Ga7AlAs8 (F-43m, #216), Sr on the Ga site (Sr_Ga), ordered-alloy host, Wyckoff position 24g, coordinated by 4 As atoms (mean bond length 2.46 Å) by HSE06 hybrid DFT → distance between Sr and its nearest neighbor As in the 0 charge state 2.83 Å, Sr displacement from the ideal lattice site, charge state 0 0.84 Å, distance between Sr and its nearest neighbor As in the -1 charge state 2.84 Å, Sr displacement from the ideal lattice site, charge state -1 0.62 Å